| Compound | Space group | Case | Functional | Remark | Axial ⁹¹Zr hyperfine coupling b (A∥ = a + 2b) [MHz] |
|---|---|---|---|---|---|
| monoclinic hafnia | - | Nb_Hf-Zr_Hf pair, charge 0, spin 1/2, about C1 symmetry, nucleus: Zr with 7 O at 2.04 to 2.27 Å, part of the defect, 3.92 Å from the atom with the most spin | PBEsol on HSE06 geometries | hardly checked against measurements for such a metal; the isotropic part lacks core polarization | -0.89 |
| monoclinic zirconium dioxide | - | Ru_Zr, charge 0, spin 1, about C1 symmetry, nucleus: Zr with 7 O at 2.05 to 2.26 Å, 3.17 Å from the atom with the most spin | HSE06 | hardly checked against measurements for such a metal; the isotropic part lacks core polarization | -1.00 |
| ZrSiO4 | I41/amd | F on O's site next to interstitial H, charge +1, spin 1/2, about C1 symmetry, nucleus: Zr with 7 O at 2.12 to 2.49 Å and 1 F at 2.35 Å, with the most spin | DD-PBE0 on HSE06 geometries | hardly checked against measurements for such a metal; this charge is never the stable one; the orbital term is left out, and may be large; the isotropic part lacks core polarization | 27.4 |
| HZO | Pc | F_O-Ta_Hf pair, polar orthorhombic phase, Hf and Zr in alternate (001) planes, charge -1, spin 1/2, on the O site with 2 Hf and 2 Zr at a mean 2.19 Å, about C1 symmetry, nucleus: Zr with 7 O at 2.04 to 2.31 Å, 3.17 Å from the atom with the most spin | HSE06 | hardly checked against measurements for such a metal; this charge is never the stable one; the isotropic part lacks core polarization | -4.39 |